Computed values

atomic O on single-layer graphene (isolated adatom) by transition-state theory on rev-vdW-DF2 with r²SCAN+rVV10's prefactor (remark: the same calculation in r2SCAN+rVV10 missed its lab check on barriers) → surface-diffusion hop rate per path, lowest-barrier direction, 25 °C 94 s⁻¹, surface-diffusion hop rate per path, lowest-barrier direction, 100 °C 21000 s⁻¹, surface-diffusion hop rate per path, lowest-barrier direction, 250 °C 1e+07 s⁻¹, surface-diffusion hop rate per path, lowest-barrier direction, 400 °C 3.2e+08 s⁻¹
gas-phase abstraction Rh(Me-amd)(CO)2 + H → Rh(CH3NC(CH3)NCH2)(CO)2 + H2, Me-amd: N,N'-dimethylacetamidinate by ωB97M-V//ωB97X-D3(BJ) (remark: this method missed its lab check on transition metals' reaction enthalpies) → 298 K reaction enthalpy -74.2 kJ mol⁻¹, Δ$_r$G(100 °C, 1 bar) -76.0 kJ mol⁻¹, Δ$_r$G(200 °C, 1 bar) -77.0 kJ mol⁻¹, Δ$_r$G(300 °C, 1 bar) -78.1 kJ mol⁻¹, Δ$_r$G(400 °C, 1 bar) -79.4 kJ mol⁻¹
amorphous SiO$_2$ with 4.1×10¹⁴ OH/cm², reaction [C4H9O3P]H* + Hf(NMe2)4 → [C4H9O3P]Hf(NMe2)3* + HNMe2 (Hf(NMe2)4 = tetrakis(dimethylamido)hafnium) at a full inhibitor layer of butylphosphonic acid (bound by BuPO3H2 + OH* → PC4H10O3* + H2O; 3.4 per nm²), 1.45 nm² supercell, gas pressure 10 Pa by transition-state theory on ωB97M-V//r²SCAN+rVV10 (remark: not checked against measurements; from a constrained structure, not a true saddle; one patch of a glass that a learned potential made; the slab has a lower form; the top may be a constrained point on the way into the layer; with estimated vibrations) → Arrhenius activation energy for reaction from the adsorbed state (250 °C) 0.11 eV, log10 k$_{fwd}$ (k$_{fwd}$ in s⁻¹, adsorbed reactant) at 250 °C 9.3, log10 of the reactive sticking coefficient at 250 °C -3.4
RP Sr$_4$Ti$_3$O$_{10}$, I4/mmm phase under (001) epitaxial strain to match SrRuO$_3$ by r²SCAN+rVV10 (remark: not checked against measurements) → O-projected weight of the valence band edge 0.98, CBM Ti fraction 0.95
SiO$_2$/Al$_{0.25}$Ga$_{0.75}$N structure with polar interfaces, Ga atom (bonded to 1 H at 1.53 Å and 3 N at 1.97 to 1.99 Å; 0.7 Å into the Al0.25Ga0.75N from the interface at the metal face (0001) of Al0.25Ga0.75N) in a stack by PBEsol ΔSCF on HSE06 geometries (remark: atoms' shifts narrowly missed their lab check; one small model of the interface) → Ga 2p binding energy shift relative to the average inside the Al$_{0.25}$Ga$_{0.75}$N layer -0.39 eV, initial-state Ga 2p CLS (vs. Al$_{0.25}$Ga$_{0.75}$N interior average) -0.46 eV, Ga 2p binding-energy shift due to final-state effects (reference: average line inside the Al$_{0.25}$Ga$_{0.75}$N) 0.07 eV
gaseous GaF(OH)2⁺, doublet, cation of: fluorodihydroxogallium by ωB97X-D3(BJ) → Hirshfeld partial charge on gallium 0.94 e, Hirshfeld partial charge on fluorine -0.21 e, lowest Hirshfeld group charge among the hydroxyl ligands -0.08 e, highest net Hirshfeld charge of any hydroxido ligand 0.35 e, Hirshfeld spin population on the Ga atom 0.02, Hirshfeld spin population on the F atom 0.01
In-Ga-Zn oxide (amorphous, 2:2:1 metal atomic ratio), O atom (bonded to 2 In and 1 Zn at 1.89 to 2.05 Å), undefected host, quenched structure no. 2 by HSE06 on r²SCAN geometries (remark: such values missed their lab check; a learned potential made the glass) → ¹⁷O quadrupolar coupling constant C_Q 5.07 MHz
Ir(111) (clean surface), reaction aniline → C6H6N* + H* (by C-H scission), 1.02 nm² supercell, gas pressure 10 Pa by transition-state theory on r²SCAN+rVV10 (remark: this method missed its lab check on sticking probabilities; with estimated vibrations) → log10 of the first-order pre-exponential factor for reaction of the adsorbed species in s⁻¹ at 250 °C 14.6, log10 k$_{fwd}$ (k$_{fwd}$ in s⁻¹, adsorbed reactant) at 250 °C 2.8
glassy Ga$_2$O$_3$, O atom (neighbours Ga at 1.83 Å (which has 4 O), Ga at 1.92 Å (3 O), Ga at 1.94 Å (4 O); 2.78 Å from the defect) at an O vacancy holding one H (charge 0; as H on metal; the missing O was bonded to 3 Ga; nearest metals Ga at 1.8 Å, Ga at 1.9 Å, Ga at 2.1 Å, Ga at 3.1 Å and Ga at 3.3 Å) by r2SCAN (remark: a learned potential made the glass; this form is never the stable one in HSE06) → l = 0 component of the spin population in the atom's PAW augmentation sphere 0.004 electrons, p-projected spin density integrated over the atomic PAW sphere 0.034 electrons
wurtzite Al$_{0.75}$Sc$_{0.25}$N containing 8.33 at.% gallium relative to total cations, (0001) film, ε$_{xx}$ = ε$_{yy}$ = -2%, single SQS cell (Al$_{32}$Sc$_{12}$Ga$_4$N$_{48}$), single ferroelectric domain by LDA (remark: the same calculation in r2SCAN+rVV10 missed its lab check) → effective piezoelectric coefficient d$_{33}$,f of a clamped film along the film normal 5.73 pm/V
gaseous VMe, name: methylvanadium by PBE0-D3(BJ)//ωB97X-D3(BJ) (remark: not checked against measurements; a structure keeps a stray imaginary mode) → adiabatic ionisation energy 6.83 eV
amorphous HfO2 with 6.7 OH per nm², reaction O-H* + HfCl4 → O-HfCl3* + HCl at a full inhibitor layer of butylamine (bound by BuNH2 + OH* → C4H10N* + H2O; 4.2 per nm²), 1.19 nm² cell by ωB97M-V//r²SCAN+rVV10 (remark: not checked against measurements; one patch of a glass that a learned potential made) → overall energy change of reaction from isolated reactants to isolated products -0.66 eV